Simulation summary

| Crystal | Space group | Case | Method | Remark | Result |
|---|---|---|---|---|---|
| gold | Fm-3m | Fe diffusion by exchange with a vacancy, on Au's site, paired with a vacancy of Au | DFT (r2SCAN) | not checked against measurements | 3D migration barrier 0.65 eV; E_saddle,max (solute hops) − E_min (solute–vacancy pair) 0.65 eV; solute–vacancy binding enthalpy at 0 K (positive when the pair is bound) 0.02 eV |
| diffusion of the interstitial O along the coincidence interface of RuAl(110) with Ti-terminated TiN(111) | - | matched at 13:21 surface cells, rotated by 11.3°, TiN strained by 1.7% and -1.2% | DFT (PBEsol) | the same calculation in r2SCAN missed its lab check; an idealized interface | diffusion barrier along [001] 1.51 eV; diffusion barrier along [1-10] 1.57 eV; excess migration barrier over bulk for the easiest direction 0.13 eV; migration barrier in the easiest direction minus the bulk's, plus the segregation energy -2.20 eV |
| ScAl | Pm-3m | Y diffusion by exchange with a vacancy, on Sc's site, paired with a vacancy of Sc | PBEsol on r2SCAN geometries | not checked against measurements; the whole cell distorts, so it may depend on the cell's size; an upper bound; activation energies built on it missed their lab check | 3D migration barrier 1.70 eV; E_saddle,max (solute hops) − E_min (solute–vacancy pair) 1.47 eV |
| tungsten | Pm-3n | diffusion of interstitial Si | RPBE on r2SCAN geometries | not checked against measurements; activation energies built on it missed their lab check | 3D migration barrier 0.23 eV |
| RhAl | Pm-3m | Zn migration by the vacancy mechanism, on Al's site, paired with a vacancy of Al | optB86b-vdW on r2SCAN geometries | not checked against measurements; activation energies built on it missed their lab check | 3D migration barrier 1.95 eV; E_saddle,max (solute hops) − E_min (solute–vacancy pair) 1.80 eV |
| trinickel silicide | Pm-3m | Ru diffusion by exchange with a vacancy, on Ni's site, paired with a vacancy of Ni | optB86b-vdW on r2SCAN geometries | not checked against measurements; an upper bound; activation energies built on it missed their lab check | 3D migration barrier 1.13 eV; E_saddle,max (solute hops) − E_min (solute–vacancy pair) 1.03 eV |
| monoclinic ZrO2 | P21/c | Fe migration by the interstitial mechanism, path: the lowest for long-range travel within one plane, charge 0 | DFT (PBEsol) | not checked against measurements | migration barrier E_m 2.22 eV; migration volume ΔV_m = ∂E_m/∂P 6.6 Å^3 |
| titanium disilicide | Cmcm | diffusion of interstitial Mg, axes a < c < b | RPBE on r2SCAN geometries | not checked against measurements | diffusion barrier along [100] 1.17 eV; barrier to migration parallel to the (010) plane 1.25 eV; 3D migration barrier 1.72 eV; dissolution energy of Mg at the rate-limiting saddle point (reference: bulk magnesium) 5.80 eV |
| cubic aluminum arsenide | - | diffusion of interstitial Zn, path: the lowest for long-range travel, charge 0 | hybrid DFT (HSE06) | not checked against measurements | migration barrier E_m 1.08 eV |
| palladium silicide | P-62m | In diffusion by exchange with a vacancy, on Pd's site, paired with a vacancy of Pd | DFT (r2SCAN) | not checked against measurements; activation energies built on it missed their lab check | barrier to migration parallel to the (001) plane 1.37 eV; upper limit on the migration energy for diffusion in all three dimensions 1.81 eV; E_saddle,max (solute hops) − E_min (solute–vacancy pair) 1.37 eV |
| iridium monosilicide | Pnma | diffusion of interstitial Ag, axes b < a < c | DFT (r2SCAN) | not checked against measurements | diffusion barrier along [010] 1.54 eV; 3D migration barrier 2.27 eV; dissolution energy of Ag at the rate-limiting saddle point (reference: bulk silver) 4.51 eV; true interstitial energy above the ground-state configuration on a host lattice site 1.28 eV; activation energy for migration as a true interstitial, with no stop on a host atom's site 2.22 eV |
| TiSi | Pnma | Cu migration by the vacancy mechanism, on Ti's site, paired with a vacancy of Ti, axes b < c < a | PBEsol on r2SCAN geometries | not checked against measurements; activation energies built on it missed their lab check | diffusion barrier along [010] 3.16 eV; upper limit on the migration energy for diffusion in all three dimensions 3.67 eV; E_saddle,max (solute hops) − E_min (solute–vacancy pair) 1.22 eV |
| diffusion of the pair of substitutional Cl and a vacancy on Al sites along the Σ5 (310)[001] symmetric tilt grain boundary in CsCl-type IrAl | - | - | DFT (r2SCAN) | not checked against measurements | diffusion barrier along [001] 2.12 eV; diffusion barrier along [1-30] 5.68 eV; excess migration barrier over bulk for the easiest direction -0.35 eV; migration barrier in the easiest direction minus the bulk's, plus the segregation energy -2.66 eV |
| Ta2N | P-31m | Hf migration by the vacancy mechanism, on Ta's site, paired with a vacancy of Ta | DFT (r2SCAN) | not checked against measurements; activation energies built on it missed their lab check | barrier to migration parallel to the (001) plane 3.72 eV; upper limit on the migration energy for diffusion in all three dimensions 4.40 eV; E_saddle,max (solute hops) − E_min (solute–vacancy pair) 3.72 eV |
| zirconium diboride | P6/mmm | Ca diffusion by exchange with a vacancy, on Zr's site, paired with a vacancy of Zr | DFT (r2SCAN) | not checked against measurements; activation energies built on it missed their lab check | barrier to migration parallel to the (001) plane 5.64 eV; upper limit on the migration energy for diffusion in all three dimensions 8.23 eV; E_saddle,max (solute hops) − E_min (solute–vacancy pair) 3.51 eV |
| diffusion of the pair of substitutional P and a vacancy on Si sites along the Σ5 (310)[001] symmetric tilt grain boundary in fluorite NiSi2 | - | - | DFT (PBEsol) | not checked against measurements; a lower path may exist | diffusion barrier along [001] 1.58 eV; diffusion barrier along [1-30] 1.88 eV; excess migration barrier over bulk for the easiest direction 0.26 eV; migration barrier in the easiest direction minus the bulk's, plus the segregation energy -0.37 eV |
| OsAl | Pm-3m | Sn diffusion by exchange with a vacancy, on Os's site, paired with a vacancy of Os | PBEsol on r2SCAN geometries | not checked against measurements; an upper bound; activation energies built on it missed their lab check | 3D migration barrier 3.19 eV; E_saddle,max (solute hops) − E_min (solute–vacancy pair) 1.57 eV |
| the Si adatom on Ni/Si-terminated δ-Ni2Si(101) | - | ideal cut, lowest-energy termination | DFT (r2SCAN) | this method missed its lab check on pure metals' adatoms; a lower path may exist | barrier height for migration crosswise to [010] 1.42 eV; diffusion activation energy Q = E_f + E_m across [010], stoichiometric crystal at 300 °C 1.68 eV |
| diniobium nitride | P-31m | Rh diffusion by exchange with a vacancy, on Nb's site, paired with a vacancy of Nb | DFT (r2SCAN) | not checked against measurements; activation energies built on it missed their lab check | barrier to migration parallel to the (001) plane 2.99 eV; upper limit on the migration energy for diffusion in all three dimensions 3.22 eV; E_saddle,max (solute hops) − E_min (solute–vacancy pair) 1.94 eV |
| cubic scandium oxide | Ia-3 | diffusion of interstitial Au, path: the lowest for long-range travel, charge +1 | hybrid DFT (HSE06) | not checked against measurements | migration barrier E_m 1.18 eV |
| hafnium | P6₃/mmc | Zr diffusion by exchange with a vacancy, on Hf's site, paired with a vacancy of Hf | PBEsol on r2SCAN geometries | not checked against measurements | 3D migration barrier 0.93 eV; E_saddle,max (solute hops) − E_min (solute–vacancy pair) 0.70 eV; solute–vacancy binding enthalpy at 0 K (positive when the pair is bound) 0.04 eV |
| diffusion of the interstitial H in bulk CoSi2 | - | - | DFT (r2SCAN) | this method missed its lab check | migration activation energy 0.20 eV |
| diffusion of the interstitial N along the coincidence interface of tetragonal MoSi2(110) with β-Si3N4(0001) | - | matched at 3:1 surface cells, rotated by 29.9°, Si3N4 strained by 3.1% and 2.8% | DFT (r2SCAN) | this method missed its lab check; an idealized interface | diffusion barrier along [-111] 2.43 eV; in-plane migration barrier perpendicular to [-111] 2.43 eV; excess migration barrier over bulk for the easiest direction 1.47 eV; migration barrier in the easiest direction minus the bulk's, plus the segregation energy -3.08 eV |
| Ni₂Al₃ | P-3m1 | Si diffusion by exchange with a vacancy, on Al's site, paired with a vacancy of Al | optB86b-vdW on r2SCAN geometries | not checked against measurements; activation energies built on it missed their lab check | barrier to migration parallel to the (001) plane 0.98 eV; upper limit on the migration energy for diffusion in all three dimensions 1.08 eV; E_saddle,max (solute hops) − E_min (solute–vacancy pair) 0.94 eV |